Simulation summary

Task: estimate the r²SCAN with HSE06 band edges result for a scandium substitutional on aluminum in ordered Ga0.125Al0.875N in Cm (alloy with ordered site occupancy, 2a crystallographic site with 4 adjacent nitrogen atoms, 1.90 Å away on average, μ_i set to the energy per atom of each pure element) (remark: not checked against measurements).
Answer: formation energy with Fermi level in mid gap 0.12 eV and most stable charge with Fermi level in mid gap 0.00 e

Q: What does LAK + Landauer transport give for Sn substituting for Cu at the (211) twin boundary in θ-CuAl2 (1.36 solute atoms per nm²) (remark: the same calculation in r2SCAN missed its lab check on pure metals' clean boundaries; may include another fault beside the boundary; a lower, rearranged form isn't counted; may not be converged)?
A: The specific resistance added to the clean boundary's is 0.028 fΩ m², the specific resistance is 0.976 fΩ m², the mean electron reflection probability is 47.6 % and the Landauer conductance per area is 0.4881 ×10¹⁵ S/m².

Q: What does HSE give for O-site C with added H close to the a-HfO2/a-InGaZn4O7 interface (z = 3.7 Å into amorphous InGaZn4O7, with z = 0 at interface 1) (remark: one site in one model; a nearby site is lower; a lower state of another sort isn't counted; includes a wider rearrangement of the stack; the passivant doesn't stay bonded at the defect; an unsure charge correction; not checked against measurements)?
A: The binding energy (positive if bound) relative to a free H atom (Fermi level at the VBM of amorphous InGaZn4O7) is 5.53 eV.

Task: estimate the RPBE//rev-vdW-DF2 result for H loss from SiH3CH3* to give SiH2CH3* and H* on the Si-terminated (110) facet of Mo3Si already carrying 11.1 C adatoms per nm² (slab cell with a surface area of 1.35 nm²) (remark: the layer has a lower arrangement that the search missed; the surface itself rearranges; counts from the reactant's rearranged layer; may include a further rebuilding of the surface; any barrier to entering the layer is left out).
Answer: energy of the transition state relative to the gas-phase reactant 0.79 eV